Simulation summary

r2SCAN with HSE06 band edges run on cubic Hf3N4 (I-43d), N vacancy (remark: further charges may be stable) finished: number of unpaired electrons (q = +3) = 0.00, number of unpaired electrons (q = +2) = 1, number of unpaired electrons (q = +1) = 0.00
r2SCAN+rVV10 run on S6 Ta1 Zr2 (C2/m) finished: density of states at the Fermi level with spin-orbit coupling = 0.29 per eV per atom, cohesive energy with SOC = 5.78 eV atom⁻¹
RPA+ on HSE06's orbitals run on InP, Cu migration by the interstitial mechanism, zinc-blende, charge +1 finished: energy barrier for migration in three dimensions = 0.66 eV
DFT (r2SCAN) run on monoclinic hafnium(IV) oxide, neutral V_O (on the site with bonds of Hf 2.04, Hf 2.05, Hf 2.14 Å), q=0 (remark: this method missed its lab check) finished: defect formation energy (reference: ½ O2, isolated molecule) = 6.85 eV
r2SCAN with HSE06 band edges run on K1 O2 Sc1 (R-3m), V_K, in the growth that favours it most (remark: further charges may be stable) finished: ΔEf(q = 0) with the Fermi energy at the VBM = 1.19 eV, ΔEf(q = -1) with the Fermi energy at the VBM = 1.99 eV
DFT (r2SCAN) run on Al3 Ni1 Y1 (Pnma), (101) face, outermost layer Al, subsurface Al and Y finished: γ_surf = 1.52 J m⁻²
RPA+ on HSE06's orbitals run on monoclinic zirconium(IV) oxide, W_i migration, q=+2 (remark: this method missed its lab check) finished: migration energy barrier in the [1 0 1] direction = 3.26 eV
DFT (r2SCAN) run on P2 Sc3 (Pnma), (101) face, outermost layer Sc, subsurface Sc and ScP2 finished: surface relaxation Δz of the outer Sc atoms (relative to the slab center, outward positive) = -0.11 Å